orthorhombic Y2S2Se (Immm) / GLLB-SC / computed lowest direct band-gap energy E_dir: 4.021 eV
cubic Cs2LuAgF6 (Fm-3m) / DFT-HSE06 / computed lowest direct band-gap energy E_dir: 5.479 eV